Simulation summary

Q: What does HSE06 on r²SCAN geometries give for an O atom (bonded to 2 In and 1 Zn; 3.68 Å from the defect) at an O vacancy (charge 0; the missing O was bonded to 2 In and 1 Zn; nearest metals In at 1.6 Å, In at 1.9 Å, Zn at 3.4 Å, Zn at 3.4 Å and Zn at 3.5 Å) in underdense amorphous InGaZnO$_4$ of density 5.53 g/cm³ (remark: such values missed their lab check; a learned potential made the glass)?
A: The ¹⁷O NMR quadrupolar coupling parameter C_Q is 5.68 MHz.

Q: What does HSE06 on r²SCAN geometries give for an O atom (bonded to 1 In, 1 Ga and 1 Zn; 2.62 Å from the defect) at interstitial H (charge -1; as a hydroxyl; nearest metals In at 2.5 Å, In at 2.6 Å, In at 2.8 Å, Zn at 2.8 Å and Ga at 3.0 Å) in amorphous InGaZnO_x (In/Ga/Zn molar ratio 1/1/2) (remark: such values missed their lab check; a learned potential made the glass; metals trap two of the electrons, and in HSE06 such forms are almost never as stable as charge +1; includes a lasting rearrangement of the glass)?
A: The ¹⁷O NMR quadrupolar coupling parameter C_Q is 5.95 MHz.